{"compound": "tetragonal Mn4WNb5", "space_group": "P4/mmm", "method": "SevenNet-0 (machine-learned potential)", "elastic constant C44 [GPa]": 14.50, "Poisson's ratio (Hill average)": 0.439, "longitudinal speed of sound in a polycrystal [km/s]": 5.223, "transverse speed of sound in a polycrystal [km/s]": 1.720, "elastic Debye temperature [K]": 237.2}
{"compound": "tetragonal CrCuSrAs2", "space_group": "I-4m2", "method": "MACE-MPA-0 (machine-learned potential)", "elastic constant C44 [GPa]": 20.92, "Poisson's ratio (Hill average)": 0.307, "longitudinal speed of sound in a polycrystal [km/s]": 3.817, "transverse speed of sound in a polycrystal [km/s]": 2.015, "elastic Debye temperature [K]": 244.3}
{"compound": "WZ gallium monoarsenide", "method": "r2SCAN", "elastic constant C44 [GPa]": 38.72, "Poisson's ratio (Hill average)": 0.232, "longitudinal speed of sound in a polycrystal [km/s]": 5.046, "transverse speed of sound in a polycrystal [km/s]": 2.982, "elastic Debye temperature [K]": 347.0, "experiment": "GaAs (F-43m): transverse speed of sound 3.35 km/s (single crystal, 300 K, piezoelectrically active shear mode); GaAs (cubic, F-43m): longitudinal speed of sound 5.2 km/s; GaAs (sphalerite, F-43m): Poisson's ratio 0.29; GaAs (zincblende, F-43m): Debye temperature 340 K"}
{"compound": "tetragonal Ir2FeTi3", "space_group": "P4/mmm", "method": "PET-OMat-S (machine-learned potential)", "elastic constant C44 [GPa]": 68.10, "Poisson's ratio (Hill average)": 0.334, "longitudinal speed of sound in a polycrystal [km/s]": 5.161, "transverse speed of sound in a polycrystal [km/s]": 2.580, "elastic Debye temperature [K]": 354.2}